Simulation summary

When the (110) surface of Hf2Be2In (space group P4/mbm) is calculated with DFT (r2SCAN), the surface energy is 2.17 J/m². We ran r2SCAN0 on Mg15TiSi8O32 (space group R-3m) (remark: the magnetic order is undecided) and found that its net moment is 0.04 μB per atom. When zinc-blende InAs (space group F-43m) is calculated with HSE06+D3, the net moment is 0.00 μB per atom. We ran DFT (r2SCAN) on the (121) surface plane of vanadium silicide V6Si5 (space group Ibam) and found that its surface energy is 2.27 J/m².